crystal & space group & method & result \\
\hline
rhombohedral GaS (gallium monosulfide) & R$\bar{3}$m & r2SCAN+rVV10 & elastic stiffness C11 119 GPa; elastic stiffness C12 33.5 GPa; elastic stiffness C13 10.8 GPa; elastic stiffness C33 37.3 GPa; elastic stiffness C44 10.8 GPa; elastic stiffness C14 0.4 GPa \\
Sr2PdSn6 & P-3m1 & r²SCAN & elastic stiffness C11 73.8 GPa; elastic stiffness C12 37.2 GPa; elastic stiffness C13 34.0 GPa; elastic stiffness C33 91.9 GPa; elastic stiffness C44 22.1 GPa; elastic stiffness C14 -3.4 GPa \\
tetragonal LaMg$_3$Rh$_4$ & P4/mmm & r²SCAN & elastic stiffness C11 174 GPa; elastic stiffness C12 73.7 GPa; elastic stiffness C13 85.6 GPa; elastic stiffness C33 171 GPa; elastic stiffness C44 43.4 GPa; elastic stiffness C66 47.2 GPa \\
triclinic CoSn(SO$_4$)$_2$ & P$\bar{1}$ & r2SCAN+U & elastic stiffness C44 34.8 GPa; elastic stiffness C55 30.0 GPa; elastic stiffness C66 34.3 GPa; elastic stiffness C14 -0.5 GPa; elastic stiffness C15 13.4 GPa; elastic stiffness C16 -11.8 GPa \\